Calculated properties

compound & case & method & remark & quadrupole coupling C_Q of ¹⁷O [MHz] & field-gradient asymmetry η \\
\hline
InGaZnO$_4$ in a low-density amorphous state at 5.24 g/cm³ & O atom (bonded to 3 In and 1 Ga at 1.93 to 2.33 Å), undefected host, quenched structure no. 5 & r²SCAN & such values missed their lab check; a learned potential made the glass & -2.30 & 0.55 \\